At the r2SCAN+rVV10 level, the reaction [C2H3O2]* + Ti(NMe2)4 → NMe2* + [C2H3O2]Ti(NMe2)3* (Ti(NMe2)4 = tetrakis(dimethylamido)titanium) at a full inhibitor layer of acetic acid (bound by AcOH → C2H3O2* + ½ H2; 7.6 per nm²), less one molecule per cell, on clean (0001) facet of Ru (slab cell with a surface area of 1.57 nm²) shows a reacting Ti-O distance at the transition state of 1.97 Å, a reacting Ti-N distance at the transition state of 2.98 Å and a reacting N-Ru distance at the transition state of 3.20 Å.